We ran rev-vdW-DF2 on a stepped Ru(101̄5) slab with one H-for-Ru substitution in its topmost atomic plane (H at the side of the vacancy, vacancy formation included) and found that its height of H relative to the top atomic plane of the clean surface is 0.67 Å, its shift of H from its lattice site is 1.83 Å, its distance from the hydrogen atom to its nearest ruthenium neighbor is 1.81 Å, its q_Bader(H) is -0.25 e and its maximum displacement of the host atoms is 0.09 Å. When the transition state for diffusion of H into the Co/Si-terminated CoSi2(110) surface (the most weakly bound atom of an adsorbed layer of 9.9 H atoms/nm² (8 per cell), with the others left on the surface, between its most stable site up to 2.15 Å deep and that 2.15 to 4.3 Å deep) is calculated with rev-vdW-DF2, the height of H relative to the top atomic plane of the clean surface is -2.57 Å, the distance from the hydrogen atom to its nearest cobalt neighbor is 1.63 Å, the distance from the hydrogen atom to its nearest silicon neighbor is 1.68 Å, the r(H···H) to the closest other H in the layer is 4.24 Å and the q_Bader(H) is -0.52 e.